Crystal & Symmetry & Method & Average QTAIM charge of Tl [e] & Average QTAIM charge of Rh [e] & Average QTAIM charge of Sb [e] & Average QTAIM charge of Cl [e] \\
\hline
Tl$_4$RhSbCl$_{12}$ & P4/mmm, #123 & r2SCAN+rVV10 & 0.78 & 1.01 & 2.34 & -0.54 \\